compound  system  theory  remark  result
HfO2:Al,W (12.5 and 6.25 cat%, respectively) in the monoclinic P21/c phase  zero pressure, one Hf26Al4W2O64 SQS  LDA  -  tr(ε^S)/3 (static, relative) 19.0; lowest principal low-frequency permittivity at constant strain, electronic plus ionic 14.9; intermediate principal clamped static permittivity ε^S 19.1; maximum principal static dielectric constant, strain-clamped 22.8
transition state for conversion of SiH2Cl2 and CH3SH into SiH2ClSCH3 and HCl by homogeneous vapor-phase protonolysis  singlet PES  ωB97X-D3(BJ)  -  magnitude of ν_imag 469 cm^-1; sum of Hirshfeld atomic charges Σq over the fragment from reactant 1 -0.33 e
gaseous InMe(OSiH3)  name: methyl(siloxo)indium  binary-encounter-Bethe (BEB) theory on G0W0 levels//ωB97X-D3(BJ)  not checked against measurements  E(σ_max) for electron-impact ionization 73 eV
hydroxylated MgO(111), with 13.1 bridging OH per nm², after adsorbing 4.4 HCl per nm²  removal of one surface atom as H2O(g), 0.92 nm² cell  RPBE//r2SCAN+rVV10  not checked against measurements; a rebuilt layer, which a real surface needn't reach; an upper bound  ΔE_removal at the most favorable site found, with any ligands drawn from the surface 0.47 eV
pristine Rh(111)  F atom (in F5W; bonded to W; F-W 1.89 Å) of the adsorbed product of the step WF6 → WF5* + F*, θ = 1.01 nm⁻²  r2SCAN ΔSCF on r2SCAN+rVV10 geometries  its lab check passed, but had no case like this; the product may have lower forms; a charge-transfer final state, so the main line may lie higher  binding energy of the F 1s photoemission line (zero at the Fermi level, calibrated using one measured line) 683.26 eV
polar orthorhombic (Pca21) Hf0.5Zr0.5O2 with Sn on 6.25% of the cation sites  clamped to the polar phase's (111) plane at +2% biaxial strain, in its own lowest orientation, one quasi-random Hf15Zr15Sn2O64 cell  r2SCAN  not checked against measurements  total energy difference with respect to the Pca2_1 ferroelectric film 0.0 meV per formula unit
Ru(0001), with a full layer of H in fcc hollows  I atom (in a molecule with no bond to the surface; bonded to Hf; one of 4 alike) of intact adsorbed HfI4, coverage 0.99 per nm²  RPBE ΔSCF on r2SCAN+rVV10 geometries  not checked against measurements; a charge-transfer final state, so the main line may lie higher  I 3d5/2 binding energy shift relative to I bonded to Hf in gas-phase HfI4 (work function of the adsorbate-free surface added) -1.27 eV
the gas-phase protolysis Mo(NH2)Cl3 + NH3 → Mo(NH2)2Cl2 + HCl  -  collision-limit rate theory on CCSD(T)//ωB97X-D3(BJ)  the same calculation in ωB97M-V missed its lab check on rates; no saddle was found, and the real rate may be far lower; the pair may be trapped as a complex  log10 of an upper limit on the rate constant (cm³ molecule⁻¹ s⁻¹) at 100 °C in the high-pressure limit -17.0; log10 of an upper limit on the rate constant (cm³ molecule⁻¹ s⁻¹) at 200 °C in the high-pressure limit -15.4; log10 of an upper limit on the rate constant (cm³ molecule⁻¹ s⁻¹) at 300 °C in the high-pressure limit -14.3; log10 of an upper limit on the rate constant (cm³ molecule⁻¹ s⁻¹) at 400 °C in the high-pressure limit -13.5